DFT results

Task: estimate the r²SCAN+rVV10 result for VF₅ (P2₁, No. 4).
Answer: DOS effective mass m_d* of the conduction band 15 mₑ, N_c at 300 K 1.5e+21 per cm³, energy separation to the next conduction band 0.00 eV, hole effective mass 30 mₑ, hole DOS effective mass 23 mₑ and valence band effective density of states N_v at 300 K 2.8e+21 per cm³

Q: What does r²SCAN give for IrPTe (P2₁3, No. 198)?
A: The E(VB) − E(VB−1) is 0.25 eV.

Q: What does r²SCAN+U+rVV10 give for FeAuI₄ (I-4, No. 82)?
A: The largest on-site spin moment (sphere-integrated) is 3.78 μ_B.

Q: What does r²SCAN give for Na₂Sn(BO₃)₂ (R-3, No. 148)?
A: The zz component of the B electric-field-gradient tensor in its principal axis system is 2.80 ×10²¹ V/m², the η_Q(B) is 0.00, the magnitude of e²qQ/h at the B site is 2.75 MHz, the highest B NQR frequency is 1.37 MHz, the zz component of the O electric-field-gradient tensor in its principal axis system is -8.10 ×10²¹ V/m² and the η_Q(O) is 0.96.

Q: What does r²SCAN give for LaY7Sc2 (Immm)?
A: The 3d-projected electron count per Sc site in the occupied bands is 1.7 and the mean energy of the filled scandium 3d states measured from the Fermi level is -0.68 eV.

Task: estimate the r²SCAN result for MnCu₆Au₂ (C2/m, No. 12).
Answer: plasma energy 5.53 eV, rms electron group velocity at E_F 6.92 ×10⁵ m/s, product of electrical resistivity ρ and carrier mean free path λ 11.7 ×10⁻¹⁶ Ω m², min. plasma freq. 5.12 eV, ħω_p (max) 5.77 eV and product of resistivity and electron mean free path along the most favourable axis 10.8 ×10⁻¹⁶ Ω m²

Task: estimate the r²SCAN result for Sc3Au2Zn7 (R-3m).
Answer: D(E_F) with spin-orbit interaction 0.65 per eV per atom

Q: What does r²SCAN give for Sr₃Mg₂Sn₉ (Immm, No. 71)?
A: The formation energy per atom is -0.33 eV per atom.

Task: estimate the r²SCAN result for Zr₃RhC (Cmcm, No. 63).
Answer: CIELAB lightness 78, a* (CIELAB colour) -3, CIELAB b* 9 and C* 9

Q: What does r²SCAN give for Mg₁₇GaAl₁₁ (Cm, No. 8)?
A: The calculated electronic band gap is 0.00 eV.

Task: estimate the HSE result for Cu3Ti2Ta2O12 (C2/m).
Answer: calculated minimum direct band gap 3.40 eV and calculated band-gap energy (incl. SOC) 3.24 eV

Q: What does r²SCAN give for PbAlTeO₆ (P-31c, No. 163)?
A: The formation energy per atom is -1.71 eV per atom.